Calculated properties

DD-r²SCAN run on 2H-AlN, Ge at the Al position adjacent to the N vacancy, net spin 0 μB at charge -2 and 1 μB at charge -3 (remark: such barriers missed their lab check, and real ones can be far lower) finished: electron capture barrier Eb (classical, CCD, initial charge state q = -2) = 0.04 eV, Marcus electron-capture barrier, q = -2 = 0.08 eV
DFT (r2SCAN) run on monoclinic HfO2, W interstitial, net spin 1 μB at charge +3 and 0 μB at charge +2 (remark: such barriers missed their lab check, and real ones can be far lower) finished: electron capture barrier Eb (classical, CCD, initial charge state q = +3) = 0.71 eV, Marcus electron-capture barrier, q = +3 = 0.57 eV
DD-r²SCAN run on tetragonal GeO2, Fe at the Ge position, net spin 2 μB at charge 0 and 3 μB at charge -1, in a metastable form at charge -1 (remark: a lower electronic state was found; such barriers missed their lab check, and real ones can be far lower) finished: electron capture barrier Eb (classical, CCD, initial charge state q = 0) = 0.53 eV, Marcus electron-capture barrier, q = 0 = 0.65 eV, classical barrier for hole capture at charge state -1 (configuration-coordinate diagram) = 0.28 eV, hole capture barrier from Marcus theory (initial charge state -1) = 0.20 eV
hybrid DFT (HSE06) run on ordered Hf0.5Zr0.5O2 in No. 7, oxygen–zirconium divacancy, on the O site with 1 Hf + 2 Zr neighbours at a mean 2.11 Å, net spin 1 μB at charge -1 and 0 μB at charge -2 (remark: one charge is never the lowest (negative U); the carrier changes its orbital on the way; the host also self-traps holes; from an extrapolated curve; such barriers missed their lab check, and real ones can be far lower) finished: classical barrier for hole capture at charge state -2 (configuration-coordinate diagram) = 0.00 eV
hybrid DFT (HSE06) run on hexagonal GaN, Sn at the Ga position adjacent to a H interstitial, net spin 1 μB at charge +1 and 0 μB at charge 0, in a metastable form at charge 0 (remark: one charge is never the lowest (negative U); such barriers missed their lab check, and real ones can be far lower) finished: electron capture barrier Eb (classical, CCD, initial charge state q = +1) = 0.03 eV, Marcus electron-capture barrier, q = +1 = 0.03 eV, classical barrier for hole capture at charge state 0 (configuration-coordinate diagram) = 0.70 eV, hole capture barrier from Marcus theory (initial charge state 0) = 0.51 eV
DD-r²SCAN run on diamond-cubic Ge in No. 227, P–vacancy pair (E center), net spin 1 μB at charge 0 and 0 μB at charge -1 (remark: the spin is unsure; depends on the cell's size; from an extrapolated curve; such barriers missed their lab check, and real ones can be far lower) finished: classical barrier for hole capture at charge state -1 (configuration-coordinate diagram) = 0.11 eV
hybrid DFT (HSE06) run on alpha-Al2O3 in R-3c, C on O's site, net spin 2 μB at charge 0 and 1 μB at charge -1 (remark: from an extrapolated curve; such barriers missed their lab check, and real ones can be far lower) finished: classical barrier for hole capture at charge state -1 (configuration-coordinate diagram) = 1.11 eV
hybrid DFT (HSE06) run on c-In2O3, C at the O position adjacent to a H interstitial, net spin 1 μB at charge +2 and 0 μB at charge +1 (remark: it has rearranged away from the named sites; one charge is never the lowest (negative U); a lower electronic state was found; the host also self-traps holes; such barriers missed their lab check, and real ones can be far lower) finished: classical barrier for hole capture at charge state +1 (configuration-coordinate diagram) = 0.40 eV, hole capture barrier from Marcus theory (initial charge state +1) = 0.33 eV
DD-r²SCAN run on wurtzite ZnO in No. 186, P at the O position, net spin 1 μB at charge +4 and 0 μB at charge +3 (remark: it has rearranged away from the named sites; one charge is never the lowest (negative U); the same atoms are lower as another defect; an unsure charge correction; one vibration describes it poorly; from an extrapolated curve; such barriers missed their lab check, and real ones can be far lower) finished: electron capture barrier Eb (classical, CCD, initial charge state q = +4) = 0.52 eV
DD-r²SCAN run on baddeleyite (ZrO2), Ni at the Zr position, net spin 2 μB at charge 0 and 1 μB at charge -1 (remark: the same atoms are lower as another defect; the host also self-traps holes; from an extrapolated curve; such barriers missed their lab check, and real ones can be far lower) finished: classical barrier for hole capture at charge state -1 (configuration-coordinate diagram) = 0.00 eV, hole capture barrier from Marcus theory (initial charge state -1) = 0.00 eV
hybrid DFT (HSE06) run on rhombohedral perovskite LaAlO3, Bi at the Al position, net spin 0 μB at charge +2 and 1 μB at charge +1 (remark: one charge is never the lowest (negative U); such barriers missed their lab check, and real ones can be far lower) finished: electron capture barrier Eb (classical, CCD, initial charge state q = +2) = 0.16 eV, Marcus electron-capture barrier, q = +2 = 0.21 eV, classical barrier for hole capture at charge state +1 (configuration-coordinate diagram) = 0.78 eV, hole capture barrier from Marcus theory (initial charge state +1) = 0.53 eV
DD-r²SCAN run on α-quartz SiO2, Mg at the Si position adjacent to a Li interstitial, net spin 1 μB at charge 0 and 0 μB at charge -1 (remark: from an extrapolated curve; such barriers missed their lab check, and real ones can be far lower) finished: classical barrier for hole capture at charge state -1 (configuration-coordinate diagram) = 1.04 eV
hybrid DFT (HSE06) run on 4H-SiC, Sc at the Si position adjacent to Sc at the Si position, on the quasi-cubic site of Si and the quasi-cubic site of Si, net spin 1 μB at charge -1 and 0 μB at charge -2 (remark: the pair isn't bound at some charges; such barriers missed their lab check, and real ones can be far lower) finished: electron capture barrier Eb (classical, CCD, initial charge state q = -1) = 2.12 eV, Marcus electron-capture barrier, q = -1 = 2.46 eV, hole capture barrier from Marcus theory (initial charge state -2) = 0.23 eV
DD-r²SCAN run on β-Si3N4 in No. 176, Ge at the Si position adjacent to P at the Si position, net spin 1 μB at charge 0 and 0 μB at charge -1, in a metastable form at charge 0 (remark: one charge is never the lowest (negative U); it has rearranged away from the named sites; one vibration describes it poorly; such barriers missed their lab check, and real ones can be far lower) finished: electron capture barrier Eb (classical, CCD, initial charge state q = 0) = 0.06 eV, Marcus electron-capture barrier, q = 0 = 0.07 eV, hole capture barrier from Marcus theory (initial charge state -1) = 0.07 eV
DD-r²SCAN run on anatase TiO2, Bi at the Ti position, net spin 1 μB at charge 0 and 0 μB at charge -1 (remark: one charge is never the lowest (negative U); the host also self-traps holes; such barriers missed their lab check, and real ones can be far lower) finished: classical barrier for hole capture at charge state -1 (configuration-coordinate diagram) = 0.90 eV, hole capture barrier from Marcus theory (initial charge state -1) = 0.72 eV
DFT (r2SCAN) run on monoclinic Ga2O3, Au at the Ga position, on the Ga site with 6 O neighbours at a mean 2.00 Å, net spin 0 μB at charge +2 and 1 μB at charge +1 (remark: the host also self-traps holes; such barriers missed their lab check, and real ones can be far lower) finished: classical barrier for hole capture at charge state +1 (configuration-coordinate diagram) = 0.04 eV, hole capture barrier from Marcus theory (initial charge state +1) = 0.04 eV